gas-phase silylation Sc(Me-amd)Cp2 + Si2H6 → Sc(SiH3)Cp2 + SiH3N(C(CH3)(NCH3))(CH3), Me-amd: N,N'-dimethylacetamidinate by ωB97X-D3(BJ) → entropy of activation at 298 K and 1 bar (singlet pathway, from separated reactants) -232.5 J/(mol K), change in zero-point energy on going from the free reactants to the singlet transition state 19.2 kJ/mol
amorphous In-Zn oxide (In:Zn = 1:2), O atom (bonded to 2 In and 2 Zn; to 2 In and 3 Zn without the defect; 2.38 Å from the defect) at interstitial H (charge -1; as a hydroxyl; nearest metals Zn at 2.5 Å, Zn at 2.6 Å, Zn at 2.7 Å, Zn at 2.8 Å and Zn at 2.9 Å) by DFT-r2SCAN (remark: not checked against measurements; a learned potential made the glass; it may ionize in a larger cell; metals trap two of the electrons, and in HSE06 such forms are almost never as stable as charge +1; includes a lasting rearrangement of the glass; without the cell's charged background, about 0.2 eV higher per unit of positive charge; with the core hole its sign may differ) → initial-state O 1s core-level shift (CLS) from the mean O binding energy in the defect-free film 0.14 eV, ΔEB(O 1s, initial state) with respect to the same site in the defect-free cell -0.22 eV
amorphous mixed oxide of indium, gallium and zinc in the atomic proportions 1:4:1, O atom (neighbours Ga at 1.88 Å (which has 4 O), Ga at 1.90 Å (4 O), Ga at 1.95 Å (2 O); 3.16 Å from the defect) at an O vacancy holding one H (charge -1; as H on metal; the missing O was bonded to 3 Ga; nearest metals Ga at 1.5 Å, Ga at 2.1 Å, Ga at 2.4 Å, Ga at 3.7 Å and Ga at 3.8 Å) by DFT-r2SCAN (remark: not checked against measurements; a learned potential made the glass; metals trap two of the electrons, and in HSE06 such forms are almost never as stable as charge +1; without the cell's charged background, about 0.2 eV higher per unit of positive charge; with the core hole its sign may differ) → initial-state O 1s core-level shift (CLS) from the mean O binding energy in the defect-free film 0.30 eV, ΔEB(O 1s, initial state) with respect to the same site in the defect-free cell 0.69 eV
clean (0001) surface of titanium, surface Ti atom (bonded to 9 Ti, and to F, O and 2 C of the adsorbate; 0.1 Å above the adsorbate-free surface's top heavy atom) beside reacted hexafluoroacetylacetone (enol) (split into C5HF4O2 (on Ti), 2 × F (on Ti) and H (on Ti)), coverage 0.84 per nm² by r²SCAN on r²SCAN+rVV10 geometries (remark: other products may be lower) → Ti Bader charge (ground state) 0.65 e, QTAIM charge of Ti in the presence of the core hole, including the hole's charge -0.07 e
V_OH defect (one H inside an O vacancy) in amorphous SnO₂, charge -1, with H bonded to Sn at 1.70 Å, and 2.57 Å from the nearest O by DFT-r2SCAN (remark: a learned potential made the glass; this method's wavenumbers just missed their lab check) → highest harmonic vibrational frequency of H 1984 cm^-1, QTAIM charge of H -0.32 e
clean (0001) surface of ruthenium, P atom (bonded to 3 Cl, and to Ru of the surface) of intact adsorbed PCl3, coverage 0.99 per nm² by r²SCAN+rVV10 (remark: at best metastable, as a reacted form is lower) → shortest P-Cl bond distance 2.05 Å, longest P–Cl bond length 2.21 Å, P–Ru bond length to the surface 2.13 Å, z coordinate relative to the highest non-hydrogen atom of the slab without adsorbate 2.1 Å
amorphous SiO₂ surface bearing 1.4 free OH groups per square nanometer, etch step (*O)2Si(OH)2 + H2O(g) + H2O(g) → (*O)Si(OH)3 + *OH + H2O(g) (H2O breaking the Si-O back bond, with a second H2O as the proton's relay; once the site has reacted with 1 H2O), at the Si that starts bonded to O at 1.61, O at 1.62, O at 1.63 and O at 1.63 Å, whose 1.63 Å bond breaks, 1.45 nm² cell by HSE06-D3(BJ)//r²SCAN+rVV10 (remark: not checked against measurements; a better way to the gas may need less; one patch of a glass that a learned potential made; one site of one small amorphous model; the surface is metastable, as it has a lower form) → desorption energy E_des of the volatile product 0.46 eV
orthorhombic antipolar Hf₀.₅Zr₀.₅O₂ (space group No. 61, Pbca) containing barium on 3.12% of its cation sites and charge-balancing oxygen vacancies on 1.56% of its O sites, clamped to the polar phase's (111) plane at +2% biaxial strain, in its own lowest orientation, one quasi-random Zr16Hf15BaO63 cell by r²SCAN+rVV10 (remark: not checked against measurements) → energy above the polar Pca2_1 film -4.4 meV per formula unit
wurtzite GaN, Cd incorporated on the Ga sublattice next to Sc incorporated on the Ga sublattice, charge 0, spin 1/2, about Cs symmetry, nucleus: Ga with 4 N at 1.89 to 1.96 Å, 3.92 Å from the atom with the most spin, mean of 2 alike by r²SCAN on HSE06 geometries (remark: the isotropic part lacks core polarization; in a test radical the isotropic part was over 25% off the all-electron value) → gallium-69 contact hyperfine constant -14.1 MHz, b(⁶⁹Ga) (axial hf term, A∥ = a + 2b) -0.35 MHz
zinc-blende InP (space group F-43m), Se on P's site next to a vacancy of In, charge -1, spin 1/2, about Cs symmetry, nucleus: P with 4 In at 2.56 to 2.58 Å, 4.06 Å from the atom with the most spin, mean of 2 alike by r²SCAN on HSE06 geometries → Voronoi spin population of the atom 0.045 electrons
reaction Ir(Me-amd)(CO)2* → Ir(Me-amd)(CO)* + CO* on Ir(111) precovered with 11.2 Al per nm², 1.61 nm² cell, Me-amd: N,N'-dimethylacetamidinate by harmonic transition-state theory on optB88-vdW//rev-vdW-DF2 (remark: the same calculation in rev-vdW-DF2 missed its lab check on clean surfaces' barriers; the surface itself rearranges; an adsorbed state may be short-lived; the barrier may be far too high, as the path may not begin at the reactant's lowest pose; the search may have missed a lower arrangement of the layer; may be too fast, as any rise to the separated fragments isn't counted) → log10 of the forward rate coefficient in s⁻¹ at 200 °C -3.4, log10 of the forward rate coefficient in s⁻¹ at 300 °C -0.4, log10 of the forward rate coefficient in s⁻¹ at 400 °C 1.8
plasma-free ALD of Rh on Rh(111) with (ethylcyclopentadienyl)(1,3-cyclohexadiene)Rh(I) dosed first and HCHO second, doses: 10 Pa for 2 s then 100 Pa for 10 s, with 5 s purges, chd: 1,3-cyclohexadiene by a mean-field microkinetic model on optB88-vdW//rev-vdW-DF2 (worse than guessing on published processes) (remark: this model missed its lab check; the model has no sink for the precursor's carbon, so any that stays limits growth; no growth of Rh, with solid C favoured; that may be false, as this functional puts deposition too far uphill) → net Rh GPC at 200 °C 0.0083 atoms/nm²